With PBEsol, we obtain for LiS2 in P2_1/c, no. 14 a lowest optical phonon at the zone centre (negative if imaginary) of -88.63 cm⁻¹.

With PBEsol, we obtain for Ti6HfNb2In3 in Cmmm (+2.4% biaxial strain in the (001) plane) a lowest optical phonon at the zone centre (negative if imaginary) of 39.15 cm⁻¹.

Calculations on GeTiV in P-62m, no. 189 with SevenNet-0 (machine-learned potential) yield a lowest optical phonon at the zone centre (negative if imaginary) of 105.9 cm⁻¹.

Calculations on 2H beta-CCuNS with r2SCAN+D3(BJ) yield a lowest optical phonon at the zone centre (negative if imaginary) of 23.58 cm⁻¹, a mean electronic relative permittivity of 4.669, a long-wavelength refractive index (mean over directions) of 2.161 and a birefringence (extraordinary less ordinary index) of 0.577.